Task: estimate the optB88-vdW//r2SCAN+rVV10 result for the reaction [CHO2]* + Mo(CO)6 → [CHO2]Mo(CO)5* + CO at a full inhibitor layer of HCOOH (bound by HCOOH → CHO2* + ½ H2; 7.2 per nm²), less one molecule per cell, on pristine Mo(110) (supercell area of 1.54 nm²) (remark: not checked against measurements).
Answer: transition-state energy (relative to the separated reactants) 0.82 eV, activation barrier (from the adsorbed state) 1.73 eV, reaction energy (from the separated reactants to the adsorbed products) -0.67 eV and reaction energy (from the separated reactants to the separated products) 0.88 eV

Q: What does rev-vdW-DF2//r2SCAN+rVV10 give for the reaction O-[C4H12NSi]* + HfCl4 → O-HfCl3* + [C4H12NSi]Cl at a full inhibitor layer of bis(dimethylamino)dimethylsilane (bound by SiMe2(NMe2)2 + H* → SiC4H12N* + C2H7N; 0.7 per nm²) on SiOCH, modeled as methylated amorphous SiO₂ with 2.8 Si-CH₃ and 1.4 OH per nm² (supercell area of 1.45 nm²) (remark: not checked against measurements; one patch of a glass that a learned potential made; the slab may have a lower form)?
A: The transition-state energy (relative to the separated reactants) is 1.42 eV, the activation barrier (from the adsorbed state) is 1.84 eV, the reaction energy (from the separated reactants to the adsorbed products) is -0.53 eV and the reaction energy (from the separated reactants to the separated products) is 0.13 eV.

Task: estimate the rev-vdW-DF2//r2SCAN+rVV10 result for the reaction HfCl4 → HfCl3* + Cl* at a full inhibitor layer of diethyl disulfide (bound by Et2S2 → 2 C2H5S*; 2.7 per nm²), less one molecule per cell, on pristine W(110) (supercell area of 1.48 nm²) (remark: not checked against measurements; the inhibitors move aside, over an unknown barrier; the top may be a constrained point on the way into the layer).
Answer: transition-state energy (relative to the separated reactants) -0.48 eV and shift of the transition-state energy by the inhibitor (inhibited less uninhibited surface, each at its best site) 2.14 eV

Q: What does rev-vdW-DF2//r2SCAN+rVV10 give for the reaction [S]* + Hf(NMe2)4 → NMe2* + [S]Hf(NMe2)3* (Hf(NMe2)4 = tetrakis(dimethylamido)hafnium) at a full inhibitor layer of benzenethiol (bound by PhSH → C6H5* + S* + ½ H2; 1.9 per nm²) on pristine Ru(0001) (supercell area of 1.57 nm²) (remark: not checked against measurements; from a constrained structure, not a true saddle)?
A: The transition-state energy (relative to the separated reactants) is 0.97 eV and the activation barrier (from the adsorbed state) is 1.72 eV.

Q: What does r2SCAN+rVV10 give for the reaction [C6H6N]* + Ru(EtCp)2 → EtCp* + [C6H6N]Ru(EtCp) (Ru(EtCp)2 = bis(ethylcyclopentadienyl)ruthenium) at a full inhibitor layer of aniline (bound by aniline + OH* → C6H6N* + H2O; 4.2 per nm²) on Cu native-oxide surrogate, Cu₂O(100) with 5.6 bridging OH per square nanometer (supercell area of 1.43 nm²) (remark: not checked against measurements; a surface atom is drawn up, over an unknown barrier; from a constrained structure, not a true saddle)?
A: The transition-state energy (relative to the separated reactants) is 4.77 eV and the activation barrier (from the adsorbed state) is 5.47 eV.

Q: What does ωB97M-V//r2SCAN+rVV10 give for the reaction O-H* + HfCp(NMe2)3 → O-Hf(C5H5)(NMe2)2* + HNMe2 (HfCp(NMe2)3 = (cyclopentadienyl)tris(dimethylamido)hafnium) at a full inhibitor layer of hexanethiol (bound by HexSH + OH* → C6H13S* + H2O; 4.2 per nm²), less one molecule per cell, on non-crystalline HfO₂ with 6.7 surface OH groups per square nanometer (supercell area of 1.19 nm²) (remark: not checked against measurements; a surface atom is drawn up, over an unknown barrier; an unconfirmed saddle; one patch of a glass that a learned potential made)?
A: The transition-state energy (relative to the separated reactants) is 0.94 eV, the activation barrier (from the adsorbed state) is 2.01 eV and the shift of the transition-state energy by the inhibitor (inhibited less uninhibited surface, each at its best site) is 2.75 eV.

Task: estimate the optB88-vdW//r2SCAN+rVV10 result for the reaction N-H* + Ru(EtCp)2 → N-Ru(EtCp)* + EtCpH (Ru(EtCp)2 = bis(ethylcyclopentadienyl)ruthenium) at a full inhibitor layer of methanesulfonic acid (bound by MeSO3H + NH2* → CH3SO3* + NH3; 3.4 per nm²), less one molecule per cell, on amorphous Si3N4 with 4.3 NH2 and 4.3 NH per nm² (1.16 nm² cell) (remark: not checked against measurements; a spectator ligand has slipped on or left its metal; an unconfirmed saddle; its edge-sharing tetrahedra may be unusually reactive; one patch of a glass that a learned potential made; the slab has a lower form).
Answer: transition-state energy (relative to the separated reactants) 2.12 eV, activation barrier (from the adsorbed state) 3.24 eV and shift of the transition-state energy by the inhibitor (inhibited less uninhibited surface, each at its best site) 0.82 eV

Q: What does rev-vdW-DF2 on r2SCAN+rVV10 geometries give for the reaction Si-O + H2O → Si-OH + H-O of one molecule with one Si-O bond in amorphous SiOC (9 at.% C, no H, modeled as Si₄₂C₁₀O₆₄) (representative scissile bond of 1.61 Å, attacked Si center 4-fold coordinated by O, departing O 2-fold by Si with a bond angle of 129°) (remark: barely checked against measurements; the glass is a bond-switching model; probably about 0.2 eV too low, to judge by coupled cluster on molecules; the attacked bond doesn't fully break)?
A: The transition-state energy (relative to the free gas and the empty glass) is 1.35 eV and the activation barrier (from the molecule's lowest state beside the bond) is 1.75 eV.

Q: What does r2SCAN+rVV10 give for the reaction Si-O + HF → Si-F + H-O of one molecule with one Si-O bond in Si₂₂C₂₂O₃₃H₆₆ model of organosilicate glass (SiCOH) with a methyl-to-silicon ratio of 1 (lowest obtained in a survey of bonds of the same type) (remark: barely checked against measurements; the glass is a bond-switching model; probably about 0.2 eV too low, to judge by coupled cluster on molecules; a higher saddle may lie on the way)?
A: The transition-state energy (relative to the free gas and the empty glass) is 0.56 eV.

Task: estimate the r2SCAN+rVV10 result for the reaction Si-O + H2O → Si-OH + H-O of one molecule with one Si-O bond in borosilicate glass (Si₃₀B₈O₇₂ model, Si:B = 15:4) (lowest obtained in a survey of bonds of the same type) (remark: barely checked against measurements; the glass is a bond-switching model; probably about 0.2 eV too low, to judge by coupled cluster on molecules).
Answer: transition-state energy (relative to the free gas and the empty glass) 0.34 eV

Task: estimate the optB88-vdW//r2SCAN+rVV10 result for the reaction PCl3 → PCl2* + Cl* on non-crystalline Al₂O₃ with 7.2 surface OH groups per square nanometer (supercell area of 1.11 nm²) (remark: r2SCAN+rVV10 missed its lab check on barriers; a lower path may exist; one patch of a glass that a learned potential made; the slab has a lower form).
Answer: transition-state energy (relative to the separated reactants) 0.15 eV

Q: What does rev-vdW-DF2//r2SCAN+rVV10 give for the reaction O-H* + Hf(NMe2)4 → O-Hf(NMe2)3* + HNMe2 (Hf(NMe2)4 = tetrakis(dimethylamido)hafnium) at a full inhibitor layer of bis(dimethylamino)dimethylsilane (bound by SiMe2(NMe2)2 + 2 H* → SiC4H13N* + C2H7N; 2.0 per nm²), less one molecule per cell, on amorphous WO3 with 4.1 OH per nm² (a model of tungsten's native oxide) (1.46 nm² cell) (remark: not checked against measurements; from a constrained structure, not a true saddle; one patch of a glass that a learned potential made; the true top may be higher)?
A: The transition-state energy (relative to the separated reactants) is 0.25 eV, the activation barrier (from the adsorbed state) is 1.08 eV and the shift of the transition-state energy by the inhibitor (inhibited less uninhibited surface, each at its best site) is 1.35 eV.

Q: What does r2SCAN+rVV10 give for the reaction Ru(EtCp)2 → C14H17Ru* + H* (by C-H scission; Ru(EtCp)2 = bis(ethylcyclopentadienyl)ruthenium) at a full inhibitor layer of 1-hexyne (bound by BuCCH → C6H9* + ½ H2; 6.1 per nm²) on pristine Cu(111) (supercell area of 1.48 nm²) (remark: not checked against measurements; a surface atom is drawn up, over an unknown barrier; from a constrained structure, not a true saddle)?
A: The transition-state energy (relative to the separated reactants) is 3.95 eV, the activation barrier (from the adsorbed state) is 4.36 eV and the shift of the transition-state energy by the inhibitor (inhibited less uninhibited surface, each at its best site) is 3.99 eV.

Q: What does optB88-vdW//r2SCAN+rVV10 give for the reaction [C6H6N]* + Ru(tmm)(CO)3 → [C6H6N]Ru(tmm)(CO)2* + CO (Ru(tmm)(CO)3 = tricarbonyl(trimethylenemethane)ruthenium) at a full inhibitor layer of aniline (bound by aniline → C6H6N* + ½ H2; 4.5 per nm²), less one molecule per cell, on bare TiN(100) (1.78 nm² cell) (remark: not checked against measurements; an unconfirmed saddle)?
A: The transition-state energy (relative to the separated reactants) is 1.69 eV and the activation barrier (from the adsorbed state) is 2.26 eV.

Task: estimate the rev-vdW-DF2//r2SCAN+rVV10 result for the reaction O-H* + Ru(tmm)(CO)3 → O-Ru(CO)3(tmm·H)* (Ru(tmm)(CO)3 = tricarbonyl(trimethylenemethane)ruthenium) at a full inhibitor layer of (dimethylamino)trimethylsilane (bound by SiMe3(NMe2) + H* → SiC3H9* + C2H7N; 3.4 per nm²), less one molecule per cell, on non-crystalline TiO₂ with 4.1 surface OH groups per square nanometer (supercell area of 1.46 nm²) (remark: not checked against measurements; one patch of a glass that a learned potential made).
Answer: transition-state energy (relative to the separated reactants) 0.26 eV, activation barrier (from the adsorbed state) 0.78 eV, shift of the transition-state energy by the inhibitor (inhibited less uninhibited surface, each at its best site) -0.10 eV and reaction energy (from the separated reactants to the adsorbed products) -0.66 eV

Task: estimate the r2SCAN on r2SCAN+rVV10 geometries result for the reaction La-O + NH3 → La-NH2 + H-O of one molecule with one La-O bond in amorphous LaAlO3 (mean over 3 typical bonds) (remark: barely checked against measurements; a learned potential made the glass; probably about 0.2 eV too low, to judge by coupled cluster on molecules; the search is unsure in glasses with a metal; at some sites the attacked bond doesn't fully break; at some sites a higher saddle may lie on the way).
Answer: transition-state energy (relative to the free gas and the empty glass) 2.14 eV